In2NaBr3 in C2/m, #12, ordering with C2 symmetry, 50% of pairs unlike | DFT-PBEsol (remark: doubtful: it relaxed to a cell whose proportions differ from the given one's by over 8%) | average electronic part of the relative permittivity: 5.342 | direction-averaged n(0): 2.311